Simulation summary

AgCuAuSn in F-43m by LDA => formation energy 0.04 eV/atom
CV2 in P-3m1, +2.25% biaxial strain in the (0001) plane, other dimensions held by GFN1-xTB (tight binding) => lowest optical phonon at the zone centre (negative if imaginary) 142.9 cm⁻¹
TiMnSi2 in Pmn2_1 by PET-OMat-S (machine-learned potential) => volume 13.2 Å³/atom
Mg2AuIn in Pmm2, +2% biaxial strain in the (010) plane, other dimensions held by PBE => density of states within about 0.2 eV of the Fermi level 0.347 states/eV per atom, mean Fermi velocity 9.844 10⁵ m/s, mean in-plane stress, positive in tension 1.855 GPa